According to harmonic transition-state theory on r2SCAN+rVV10//rev-vdW-DF2, the decomposition of adsorbed SiF₄ to adsorbed SiF₃ and adsorbed F on silicon-terminated tetragonal WSi₂(112) with 14.5 extra silicon atoms preadsorbed per square nanometer (simulation cell of 1.24 nm² in the surface plane) (remark: the same calculation in rev-vdW-DF2 missed its lab check on clean surfaces' barriers; the surface itself rearranges; an adsorbed state may be short-lived; the barrier may be far too high, as the path may not begin at the reactant's lowest pose; the search may have missed a lower arrangement of the layer; DFT didn't follow the whole path) has a log10 of the backward rate constant in s⁻¹ (300 °C, per site at unit coverages) of -3.6.
According to HSE06 on r2SCAN geometries, an O atom (bonded to 4 In at 2.08 to 2.30 Å) in amorphous oxide of In and Zn in the atomic ratio 5:1 (defect-free, melt-quenched sample 5) (remark: such values missed their lab check; a learned potential made the glass) has a quadrupole coupling C_Q of ¹⁷O of 1.76 MHz.
According to PBEsol ΔSCF on r2SCAN+rVV10 geometries, a surface O atom (bonded to H and Hf, and to Ga of the adsorbate; 0.1 Å above the adsorbate-free surface's top heavy atom) beside the adsorbed product of the step O-H* + GaEt3 → O-GaEt2* + C2H6 on hydroxylated monoclinic HfO2(-111), with 2.3 terminal OH and 2.3 bridging OH per nm² (coverage 0.76 per nm²) (remark: its lab check passed, but had no case like this; the product may have lower forms) has a core-level O 1s binding energy (from the vacuum level of the adsorbate-free surface, calibrated to one measured line) of 536.77 eV and a core-level O 1s binding-energy shift (relative to the substrate's own line) of 1.42 eV.
At the HSE06 hybrid DFT level, a vacancy of O next to a vacancy of O in HfZrO4 [Pc] (on the O site with 2 Hf + 2 Zr neighbours at a mean 2.19 Å and the O site with 2 Hf + 2 Zr neighbours at a mean 2.19 Å, net spin 1 μB at charge -1 and 0 μB at charge -2, in a metastable form at charge -2) (remark: one charge is never the lowest (negative U); such energies were too low in their lab check) shows a vertical photoionization energy (electron release from charge -2) of 1.14 eV.
According to r2SCAN meta-GGA, vacancy-mediated migration of tin in hexagonal VN (vanadium nitride) [P6̄m2] (substitutional on the N site, paired with V_N) (remark: not checked against measurements; a structure wasn't relaxed in its final electronic state) has a solute-vacancy binding energy (positive if they attract) of 0.86 eV.
At the r2SCAN+rVV10 level, the reaction Ti-O + NH3 → Ti-NH2 + H-O of one molecule with one Ti-O bond in TiSi₂O₆ in the amorphous state (for a single site chosen for its low-energy transition state, bond length 1.82 Å, the Ti under attack bound to 6 O and the departing O to 1 Si and 1 Ti at 140° to that bond) (remark: a learned potential made the glass; other bonds change too) shows a zero-point correction to the energy of the molecule beside the bond before it reacts (relative to the free gas and the empty glass) of 0.15 eV.
At the ωB97M-V/C-PCM//B3LYP-D4 level, the aqueous cleavage of the Si-Si bond of SiH(OSiH3)2-SiH3 (a cluster model of silicon's native oxide) by water (helped by H3PO4) (associative pathway, 3 additional explicit waters, etchant concentration 1 mol/L) (remark: this method missed its lab check) shows a Gibbs energy of the reactant complex relative to the separated reactants (25 °C) of 39.5 kJ/mol, a Gibbs energy of the first transition state relative to the separated reactants (Si-O forms and H transfer, 25 °C) of 93.7 kJ/mol, a Gibbs energy of the intermediate relative to the separated reactants (adduct, 25 °C) of 82.6 kJ/mol, a Gibbs energy of the second transition state relative to the separated reactants (Si-Si breaks and 2 H transfers, 25 °C) of 118.6 kJ/mol and a Gibbs energy of the product complex relative to the separated reactants (25 °C) of -88.4 kJ/mol.
At the RPBE at r2SCAN's lattice level, the arsenic–carbon complex (AsGa–CAs) in zincblende GaAs (q = 0, C3v) shows a bond length C-As (at the defect, 64-site cell, one k-point) of 2.062 Å.
At the r2SCAN+rVV10 on rescaled PBEsol geometries level, the Si impurity on the (111) surface of cubic Co [Fm3̄m] (close-packed B step (triangular riser) of the non-reconstructed (332) vicinal face, 11.3 Å terrace width, Si line density 1 per 7.3 Å of step, reference state: Si dopant in a topmost-layer Co site midway across the terrace) (remark: not checked against measurements) shows a site energy (in place of a step-edge Co atom) of -0.23 eV, a site energy (in place of a top-layer Co atom at the step's foot) of 0.50 eV, a site energy (attached to the step as an adatom, with the extra Co atom at the bulk's energy) of 0.28 eV and a site energy (as an adatom on the terrace, with the extra Co atom at the bulk's energy) of 1.33 eV.
According to HSE06 on r2SCAN geometries, an O atom (bonded to 1 In, 1 Ga and 2 Zn; 3.67 Å from the defect) at an O vacancy with one H 4.0 Å away (charge -1; as H on metal; the missing O was bonded to 2 In and 2 Zn; the metals nearest to the vacant site are Ga at 1.6 Å, In at 1.6 Å, Zn at 2.1 Å, Ga at 3.2 Å and Zn at 3.4 Å) in In-Ga-Zn oxide (amorphous, 3:1:1 metal atomic ratio) (remark: such values missed their lab check; a learned potential made the glass; it may ionize in a larger cell; metals trap two of the electrons, and in HSE06 such forms are almost never as stable as charge +1) has a quadrupole coupling C_Q of ¹⁷O of -2.65 MHz.
According to r2SCAN+rVV10, monoclinic (P21/c) HfO2 with La on 3.12% of the cation sites and H on 1.56% of the anion sites (stress-free, one quasi-random Hf31LaO63H cell) (remark: not checked against measurements) has a mean optical permittivity of 4.59.
According to r2SCAN meta-GGA, an O atom (bonded to 4 In; 3.58 Å from the defect) at an O vacancy with one H 3.3 Å away (charge -1; as H on metal; the missing O was bonded to 2 Ga and 1 Zn; the metals nearest to the vacant site are Ga at 1.6 Å, In at 2.0 Å, Ga at 2.2 Å, Zn at 3.3 Å and In at 3.7 Å) in amorphous In-Ga-Zn oxide (In:Ga:Zn = 10:1:1) (remark: not checked against measurements; a learned potential made the glass; it may ionize in a larger cell; metals trap two of the electrons, and in HSE06 such forms are almost never as stable as charge +1; includes a lasting rearrangement of the glass; without the cell's charged background, about 0.2 eV higher per unit of positive charge; with the core hole its sign may differ) has an initial-state O 1s binding-energy shift (relative to its element's mean in the defect-free film) of 0.04 eV and an initial-state O 1s binding-energy shift (relative to the same atom without the defect) of -0.30 eV.